The (0001) surface of NiSnO3 [R-3] was studied in r2SCAN+rVV10, where its specific surface energy equals 1.20 J/m^2.
Within r2SCAN, the (11-24) surface of YTaB4 [P6/mmm] is found to have a specific surface energy of 2.58 J/m^2.
Within r2SCAN, the (121) surface of Li2SiP2 [Fdd2] is found to have a specific surface energy of 0.81 J/m^2.
Within r2SCAN, the (10-1) surface plane of monoclinic Ca2PdSi [P21/m, #11] is found to have a specific surface energy of 0.58 J/m^2.